Computed values

Within LDA, the V_Hg (q = 0) defect (site 3 of 3) in trigonal HgZnS2 (space group P3m1) (36-site supercell, all Δμ = 0 relative to the elemental phases) (remark: doubtful: it includes the strain energy of another functional's geometry) is found to have a formation energy of 2.91 eV.